Computed values

r2SCAN+rVV10 gives the reaction O-H* + Ti(C5Me5)(OMe)3 → O-Ti(C5Me5)(OMe)2* + MeOH (first ligand exchange) on hydroxylated α-Al2O3(0001) with 15.3 bridging OH per nm² (1.37 nm² cell) a zero-point correction to the activation barrier (from the adsorbed state) of -0.08 eV, a zero-point correction to the transition-state energy (relative to the separated reactants) of -0.07 eV and a zero-point correction to the adsorption energy before reaction of 0.01 eV.
rev-vdW-DF2//r2SCAN+rVV10 predicts that the reaction NiH2* → Ni vacancy + NiH2(g) at a top Ni atom (originally bonded to 5 F) on NiF2 surface with (110) orientation (1.20 nm² cell) (remark: not checked against measurements; another spin state is close in energy; its electronic state is in doubt) has a desorption energy of the etch product of 4.64 eV.
r2SCAN+rVV10 predicts that a bilayer of GaSe-type GaInSe2 (Se-In-Ga-Se from the bottom) on SnSe2 sliding from AbC AbbA to AbC BccB stacking (sites lettered from the bottom, anions in capitals, strained to a common lattice) (remark: not checked against measurements) has a lattice constant of 3.844 Å, a biaxial strain of the SnSe2 layer of 0.74 %, a biaxial strain of the GaSe-type GaInSe2 (Se-In-Ga-Se from the bottom) layer of -0.74 %, a magnitude of the electrostatic potential step across a lone GaSe-type GaInSe2 layer on this lattice of 0.282 V, a change in the electrostatic potential step (vacuum above minus below) of -1.9 mV and a switchable 2D polarization (half the magnitude of the change in the vertical dipole per area) of 0.008 pC/m.
r2SCAN+rVV10 predicts that a vacuum-separated Hf0.5Zr0.5O2 (-111) slab containing 6 cation layers and constructed from the monoclinic structure (space group P21/c) (Hf and Zr in alternate planes, bare, doped with 1 Ta for Hf and 1 N for O per 44 Å² cell, dopants in the outermost cation layer) (remark: not checked against measurements) has a solution energy (taking up monoclinic TaON and giving off monoclinic HfO2) of 0.065 eV per Ta and a change on doping in the vacuum-level step (face near the dopants minus far face) of -0.26 eV.
HSE gives Mg on Si's site next to O on C's site in 4H-SiC [P63mc] (in its lowest form at each charge) (remark: not checked against measurements) a change in formation energy at a hydrostatic volume change of -1.5% (charge +1, Fermi level at the valence band top) of 92 meV, a change in formation energy at a hydrostatic volume change of +1.5% (charge +1, Fermi level at the valence band top) of -93 meV, a change in formation energy at -2% biaxial strain in the (001) plane (charge +1, Fermi level at the valence band top) of 275 meV, a change in formation energy at +2% biaxial strain in the (001) plane (charge +1, Fermi level at the valence band top) of -190 meV, a change in formation energy at -1% strain under uniaxial stress along [100] in the most favourable orientation (charge +1, Fermi level at the valence band top) of 56 meV and a change in formation energy at +1% strain under uniaxial stress along [100] in the most favourable orientation (charge +1, Fermi level at the valence band top) of -43 meV.
HSE gives a substitutional Ag impurity at the Al site in cubic ordered AlSb0.75As0.25 [P-43m] (an ordered alloy, with the pure elements as reservoirs) (remark: not checked against measurements) a formation energy with Fermi level in mid gap of 1.90 eV, a most stable charge with Fermi level in mid gap of -1 e, a formation energy with Fermi level at valence band top (charge 0) of 2.21 eV, a formation energy with Fermi level at valence band top (charge -1) of 2.62 eV and a formation energy with Fermi level at valence band top (charge -2) of 3.53 eV.
r²SCAN gives a H–S defect pair (H_i–S_C) in cubic diamond (carbon) (in its lowest form at each charge) a relaxation volume (charge +1, Fermi level at the valence band top) of 10.2 Å³, a relaxation volume (charge +1, Fermi level at the conduction band bottom) of 11.0 Å³, a slope of the formation energy with tensile biaxial strain in the (001) plane (charge +1, Fermi level at the valence band top) of -513 meV/%, a slope of the formation energy with tensile strain under uniaxial stress along [110] (charge +1, Fermi level at the valence band top, minimum over orientations) of -299 meV/% and a slope of the formation energy with tensile strain under uniaxial stress along [110] (charge +1, Fermi level at the valence band top, maximum over orientations) of -207 meV/%.
ωB97X-D3(BJ) predicts that the transition state of the gas-phase protolysis MoH2(EtCp)2 + HCl → MoH2(EtCp)Cl + EtCpH (singlet path; EtCpH: 1-ethylcyclopentadiene) has a magnitude of the imaginary frequency of 322 cm-1 and a total Hirshfeld charge on the first reactant's atoms of 0.52 e.
r2SCAN+rVV10 gives a shorted capacitor of polar (Pca21) Hf0.5Zr0.5O2 (111) between Pt(111) electrodes (6 cation planes thick, ordered alloy, fcc Pt strained to fit the film, abrupt single-domain model, polarization counted from cubic fluorite, with 1/2 N added for each outermost cation at its top interface, polarized toward the top interface, at the interface that the polarization points toward) (remark: not checked against measurements; an electrode reconstructed) an areal density of N-N bonds of 2.2 per nm², a shortest length of N-N bonds of 1.21 Å and a mean length of N-N bonds of 1.21 Å.
PW6B95-D3(BJ)//ωB97X-D3(BJ) predicts that the gas-phase protolysis In(CH3O)Cl2 + CH3OH → In(CH3O)2Cl + HCl has a reaction enthalpy at 298 K of 86.9 kJ/mol.
r2SCAN+rVV10 gives the reaction Ga-O + CH3OH → Ga-OCH3 + H-O of one molecule with one Ga-O bond in amorphous InGaZnO4 (at one 1.84 Å bond picked for a low transition state, with the attacked Ga bonded to 4 O, and the leaving O to 3 Ga at angles of 114° and 152° to the bond) (remark: a learned potential made the glass; other bonds change too; the attacked bond doesn't fully break; a higher saddle may lie on the way) a zero-point correction to the transition-state energy (relative to the free gas and the empty glass) of 0.01 eV.
HSE06 on r2SCAN geometries gives a Zn atom (bonded to 4 O; 3.73 Å from the defect) at interstitial H (charge -1; as a hydroxyl; nearest metals Ga at 2.4 Å, Ga at 2.4 Å, In at 3.0 Å, In at 3.0 Å and Zn at 3.3 Å) in amorphous In-Ga-Zn-O (In:Ga:Zn = 3:1:1) (remark: such values missed their lab check; a learned potential made the glass; metals trap two of the electrons, and in HSE06 such forms are almost never as stable as charge +1; includes a lasting rearrangement of the glass) a quadrupole coupling C_Q of ⁶⁷Zn of -13.3 MHz.
ωB97X-D3(BJ) predicts that W(OH)2Cl3 + H2O → W(OH)3Cl2 + HCl (gas-phase protonolysis) has an activation entropy at 298 K and 1 bar (from separated reactants, doublet path) of -159.5 J/(mol K) and a zero-point contribution to the activation enthalpy (from separated reactants, doublet path) of -0.4 kJ/mol.
r²SCAN gives a Zn atom (bonded to 4 O; 2.57 Å from the defect) at interstitial H (charge -1; as a hydroxyl; nearest metals Zn at 2.5 Å, Zn at 2.6 Å, Ga at 2.7 Å, Zn at 2.7 Å and Ga at 2.7 Å) in amorphous Ga-Zn-O with Ga:Zn = 1:2 (remark: such values missed their lab check; a learned potential made the glass; metals trap two of the electrons, and in HSE06 such forms are almost never as stable as charge +1; includes a lasting rearrangement of the glass) a quadrupole coupling C_Q of ⁶⁷Zn of -10.1 MHz and a field-gradient asymmetry η of 0.49.
PW6B95-D3(BJ)//ωB97X-D3(BJ) gives the reactant complex of the gas-phase protolysis Al(C2H5)(CH3O)2 + CH3OH → Al(CH3O)3 + C2H6 (singlet) (remark: not checked against measurements) an enthalpy at 298 K relative to the separated reactants of -87.0 kJ/mol.
r²SCAN gives an O atom (bonded to 1 In, 1 Ga and 1 Zn; 3.13 Å from the defect) at an O vacancy holding one H (charge +1; as H on metal; the missing O was bonded to 1 Ga and 2 Zn; nearest metals Ga at 1.9 Å, Zn at 1.9 Å, Zn at 2.5 Å, Ga at 3.3 Å and Zn at 3.4 Å) in amorphous In-Ga-Zn-O (In:Ga:Zn = 1:1:2) (remark: not checked against measurements; a learned potential made the glass; without the cell's charged background, about 0.2 eV higher per unit of positive charge; with the core hole its sign may differ) an initial-state O 1s binding-energy shift (relative to its element's mean in the defect-free film) of 0.14 eV and an initial-state O 1s binding-energy shift (relative to the same atom without the defect) of 0.18 eV.
r²SCAN gives an O atom (bonded to 1 Ga and 3 Zn; 3.36 Å from the defect) at interstitial H (charge -1; as a hydroxyl; nearest metals Ga at 2.5 Å, Zn at 2.6 Å, Zn at 2.8 Å, Zn at 2.8 Å and Ga at 3.1 Å) in amorphous Ga-Zn-O with Ga:Zn = 1:1 (remark: such values missed their lab check; a learned potential made the glass; metals trap two of the electrons; includes a lasting rearrangement of the glass) a quadrupole coupling C_Q of ¹⁷O of 3.83 MHz and a field-gradient asymmetry η of 0.35.
r²SCAN gives heavily Mg-doped 4H-SiC (P6_3mc) with 2.78% substitution on the Si sublattice (1.3×10²¹ cm⁻³) (periodic array of neutral dopants, site beside 4 C (quasi-cubic), at the undoped r2SCAN lattice, site symmetry 3m, no spin-orbit coupling) (remark: not checked against measurements; another form is close in energy, and other methods may prefer it; the valence band edge is ill-defined) a shift on doping of the lowest level into which the valence band edge splits (minority spin) of -0.122 eV, a spectral weight of the lowest level into which the valence band edge splits (minority spin) of 74 %, a shift on doping of the second-lowest level into which the valence band edge splits (minority spin) of 0.744 eV and a spectral weight of the second-lowest level into which the valence band edge splits (minority spin) of 23 %.
GGA-PBEsol gives the band of the O-H stretch of OH bonded to Si (one mode per cell) at the reacting site before the step B-O-H* + HfCl4 → B-O-HfCl3* + HCl (earlier: BCl3 binds at O-H and loses Cl as HCl, then H2O replaces the grafted group's Cl with OH, releasing HCl (twice)) on hydroxylated α-cristobalite SiO2(101) (single silanols, 4.9 OH/nm²) (1.6 nm² cell) (remark: not checked against measurements) an infrared intensity (per cell, field normal to the surface) of 16 km/mol.
RPBE//r2SCAN+rVV10 predicts that the reaction H2O(g) → OH* + H* (dissociative adsorption; OH goes to the Ga atom and H to the P atom) at the two atoms of one dimer (bare Ga and bare P) on clean GaP(001)-2×4 with mixed dimers (2.36 nm² cell) (remark: not checked against measurements) has an adsorption energy before reaction (negative if bound) of -0.20 eV and a reaction energy (from the separated reactants to the product) of -0.40 eV.
HSE06 on r2SCAN geometries predicts that a Ga atom (bonded to 4 O; 3.80 Å from the defect) at an O vacancy with one H 2.0 Å away (charge -1; as H on metal; the missing O was bonded to 1 In and 2 Ga; the metals nearest to the vacant site are In at 1.5 Å, Ga at 2.0 Å, Ga at 2.6 Å, Zn at 3.3 Å and Ga at 3.4 Å) in amorphous In-Ga-Zn-O (In:Ga:Zn = 2:3:1) (remark: such values missed their lab check; a learned potential made the glass; it may ionize in a larger cell; metals trap two of the electrons, and in HSE06 such forms are almost never as stable as charge +1) has a quadrupole coupling C_Q of ⁷¹Ga of 29.1 MHz.
r²SCAN predicts that substitutional B on the Al site at the As-core 90° Shockley partial in cubic AlAs (aluminum arsenide) [F-43m] (Burgers vector 1/6⟨112⟩, line along ⟨110⟩, glide plane (111), core structure: glide set, with the double-period reconstruction, one defect per 16.1 Å of line) (remark: not checked against measurements) has a transition level above the bulk valence band (0/-3, at the core) of 1.01 eV.
DD-PBE0 on HSE06 geometries predicts that Be on Ga's site next to S on O's site in beta-Ga2O3 [C2/m] (charge 0, spin 1/2, on the Ga site with 4 O at a mean 1.84 Å and the O site with 3 Ga at a mean 1.91 Å, about Cs symmetry, nucleus: Ga with 5 O at 1.93 to 2.11 Å and 1 S at 2.32 Å, 2.32 Å from the atom with the most spin, mean of 2 alike) (remark: this charge is never the stable one; the isotropic part lacks core polarization) has an isotropic ⁶⁹Ga hyperfine coupling a of -50.8 MHz and an axial ⁶⁹Ga hyperfine coupling b (A∥ = a + 2b) of -0.84 MHz.
ωB97X-D3(BJ) gives the gas-phase ligand-exchange reaction InHCl2 + SiH4 → InH2Cl + SiH3Cl a In-H distance (new bond in the first product) of 1.70 Å, a In-H Mayer bond order (new bond in the first product) of 0.95, a Hirshfeld charge on the In in the first product of 0.55 e, a Si-Cl distance (new bond in the second product) of 2.05 Å, a Si-Cl Mayer bond order (new bond in the second product) of 1.13 and a Hirshfeld charge on the Si in the second product of 0.34 e.